Calculated properties

DFT-HSE06 run on ZrPtGe [F-43m, No. 216] finished: computed band gap = 1.57 eV
DFT-HSE06 run on C4H3KN2O4 [C2/c, No. 15] finished: computed band gap = 4.08 eV